Calculated properties

We ran DFT (r2SCAN) on Fe substituting for Co (site 1 of 4) in TaNb3Co8 (R3m) (12.5% Fe) and found that its electronic DOS in a window of about ±0.4 eV centered on the Fermi energy is 1.062 states/eV per atom, its spin polarization near the Fermi level is -2.87 %, its total spin magnetic moment of the cell is 14.28 μ_B and its maximum spin magnetic moment on a single atom is 2.588 μ_B.
We ran RPBE on a neutral Al vacancy (14-fold site) in IrCo2Ni3Al6 (I4/mmm) (24-atom cell) and found that its electronic DOS in a window of about ±0.4 eV centered on the Fermi energy is 0.501 states/eV per atom and its spin polarization near the Fermi level is -1.00 %.
When ScTaNb₂Re₂ (#44) is calculated with DFT (PBE), the electronic DOS in a window of about ±0.4 eV centered on the Fermi energy is 0.545 states/eV per atom.
We ran r²SCAN+D3(BJ) on neutral hydrogen in an interstitial position in WTiMo₂S₈ (#187) (36-atom supercell) and found that its electronic DOS in a window of about ±0.4 eV centered on the Fermi energy is 0.285 states/eV per atom.
When silver on the palladium site in SrPd₂As₂ (#139) (doped with 25% silver) is calculated with TPSS, the electronic DOS in a window of about ±0.4 eV centered on the Fermi energy is 0.357 states/eV per atom.
We ran DFT (r2SCAN) on a neutral Zr-on-Hf antisite in HfZrC2 (R-3m) (28-atom cell) (remark: doubtful) and found that its electronic DOS in a window of about ±0.4 eV centered on the Fermi energy is 0.124 states/eV per atom.
We ran DFT (r2SCAN) on Zr substituting for Nb (next to 4 C and 1 N) in Nb2Cr2CN (P4mm) (1 in 8) and found that its electronic DOS in a window of about ±0.4 eV centered on the Fermi energy is 0.451 states/eV per atom.
When neutral fluorine in an interstitial position in PbSiGe₂ (#115) (32-atom supercell) is calculated with DFT (PBE), the electronic DOS in a window of about ±0.4 eV centered on the Fermi energy is 0.167 states/eV per atom.
We ran DFT (PBEsol) on boron on the carbon site in ordered Si₁.₅Ge₀.₅C (#44) (doped with 25% boron) and found that its electronic DOS in a window of about ±0.4 eV centered on the Fermi energy is 0.077 states/eV per atom.
When NbW₂S₄Se₂ (#8) is calculated with PBE+rVV10L, the electronic DOS in a window of about ±0.4 eV centered on the Fermi energy is 0.310 states/eV per atom.
We ran GFN1-xTB (tight binding) on tantalum on the niobium site in NbMoS₄ (#51) (1 of 4 replaced) and found that its electronic DOS in a window of about ±0.4 eV centered on the Fermi energy is 0.564 states/eV per atom.
We ran DFT (r2SCAN) on a neutral Si vacancy in TiSi (Cmmm) (32-atom cell) and found that its electronic DOS in a window of about ±0.4 eV centered on the Fermi energy is 0.621 states/eV per atom.